formula & symmetry & system & theory & remark & surface energy per unit area [J/m2] & measured \\
\hline
CdHgS$_2$ & No. 156 & (11-20) facet, 8.3 Å film & PW91 & - & 0.27 & - \\
Cs$_2$O$_6$BrCl & No. 8 & (010) facet, 12.8 Å film & MACE-MPA-0 (machine-learned potential) & - & 0.18 & - \\
AgAs$_2$ & No. 58 & (001) facet, 9.1 Å film & PET-OMAD-S (machine-learned potential) & - & 0.63 & - \\
HgGeSe$_2$ & No. 31 & (100) facet, 7.8 Å film & GGA-PBEsol & - & 0.35 & - \\
rock-salt HfC & Fm-3m & (001) surface, 9.3 Å film & GGA-PBE & - & 1.75 & HfC (phase not stated): mean surface energy 1.825 J/m² (1773 K, multiphase equilibrium) \\
MgNiO$_2$ & No. 166 & (11-20) facet, 6.0 Å film & GGA-PBEsol & - & 1.97 & - \\
BaBiO$_2$Cl & No. 63 & (100) facet, 8.7 Å film & GGA-PBE & doubtful: it includes the strain energy of another functional's geometry & 0.96 & - \\
rock-salt AlAs & - & (001) facet, 10.5 Å film & LDA (VWN) & doubtful: it includes the strain energy of another functional's geometry & 0.57 & - \\
Fe$_3$Al$_2$Si$_3$ & No. 2 & (100) facet, 8.4 Å film & BLYP & doubtful: it includes the strain energy of another functional's geometry & 1.75 & - \\
TiGeO$_4$ & No. 65 & (010) facet, 9.6 Å film & MACE-MPA-0 (machine-learned potential) & - & 0.94 & - \\
cubic V$_4$GaS$_8$ & - & (001) facet, 14.4 Å film & PET-OMat-S (machine-learned potential) & - & 0.28 & - \\
Li2O & Fm-3m & (111) surface, 21.4 Å film & PET-MAD-S 1.6+D3(BJ) (machine-learned potential) & - & 1.01 & - \\
PbCdTe$_2$ & No. 166 & (11-20) facet, 6.5 Å film & SevenNet-0 (machine-learned potential) & - & 0.25 & - \\
Mg$_2$Ni & No. 140 & (101) facet, 4.0 Å film & LDA & - & 1.18 & - \\
MnZn & No. 221 & (110) facet, 12.5 Å film & GGA-PBEsol & - & 1.87 & - \\
NiCuAl$_3$ & No. 156 & (11-20) facet, 4.1 Å film & LDA & doubtful: it includes the strain energy of another functional's geometry & 1.70 & - \\